Simulation summary

formula & case & functional & remark & result \\
\hline
Si(001) channel with Al-doped HfO₂/SiO₂ as gate dielectric & mean line of the regular O atoms inside the amorphous SiO2 on the channel's lower face in a stack & PBEsol on HSE06 geometries & one small model of the interface & RMS deviation of per-atom initial-state O 1s shifts from their mean 0.29 eV \\
low-density non-crystalline InGaZnO₄ (mass density 5.53 g/cm³) & 96 O atoms, melt-quench model no. 6, without defects & DFT-r2SCAN & not checked against measurements; a learned potential made the glass & one-sigma scatter of initial-state 1s BE shifts among O atoms 0.33 eV; minimum initial-state O 1s binding energy shift relative to the mean -1.07 eV; most positive initial-state O 1s chemical shift from the average binding energy of these oxygen atoms 0.86 eV \\
monoclinic HfO2(010) between TiN(001) electrodes with 3.7 more O per nm² & mean line of the regular O atoms 3 to 5.5 Å from the metal in the monoclinic HfO2(010) in a stack & PBEsol on r2SCAN geometries & one small model of the interface & RMS deviation of per-atom initial-state O 1s shifts from their mean 0.19 eV \\